Simulation summary

Task: estimate the r2SCAN result for the (110) surface of Nb2B (P42/mnm).
Answer: work function 3.30 eV

Q: What does r2SCAN give for monoclinic Mg3Na2Te4 (No. 6)?
A: The bulk modulus B0 is 20 GPa.